First-principles data

Within r2SCAN+rVV10//rev-vdW-DF2, solid B3N9Cl6 (SMILES N#[N+]N1[B-](Cl)(Cl)N([N+]#N)[B-](Cl)(Cl)N([N+]#N)[B-]1(Cl)Cl) (molecular crystal, space group P21/c, Z = 4 in the primitive cell) (remark: the same calculation in rev-vdW-DF2 missed its lab check on differences between like compounds; melting and decomposition are ignored; a very soft mode may overstate the entropy and pressure) is found to have a log₁₀(P_sat/Pa) at 0 °C of -2.0, a log₁₀(P_sat/Pa) at 25 °C of -0.3, a log₁₀(P_sat/Pa) at 50 °C of 1.1, a log₁₀(P_sat/Pa) at 100 °C of 3.3 and an equilibrium sublimation temperature at p = 1 Torr of 346 K.
Within r2SCAN-D4//rev-vdW-DF2, solid Hg(S2CNMe2)2 (molecular crystal, space group C2/c, Z = 2 in the primitive cell) (remark: the same calculation in rev-vdW-DF2 missed its lab check on differences between like compounds; melting and decomposition are ignored; this method overstates metal-organics' vapor pressures, on average over tenfold; the molecule's bonding changes as it leaves the crystal; a very soft mode may overstate the entropy and pressure) is found to have a log₁₀(P_sat/Pa) at 25 °C of -7.4, a log₁₀(P_sat/Pa) at 175 °C of 1.2, a log₁₀(P_sat/Pa) at 225 °C of 2.9, a log₁₀(P_sat/Pa) at 275 °C of 4.3 and an equilibrium sublimation temperature at p = 1 Torr of 473 K.
solid In(C9H19N)(C3HF6O)3 (C9H19N has SMILES CC1(C)CCCC(C)(C)N1, C3HF6O has SMILES [O-]C(C(F)(F)F)C(F)(F)F) (molecular crystal, space group P21/c, Z = 4 in the primitive cell) was studied in rev-vdW-DF2 (remark: this method missed its lab check on differences between like compounds; melting and decomposition are ignored; this method overstates metal-organics' vapor pressures, on average over tenfold; a very soft mode may overstate the entropy and pressure; this functional's sublimation energies depend on the pseudopotentials), where its log₁₀(P_sat/Pa) at 75 °C equals -0.8.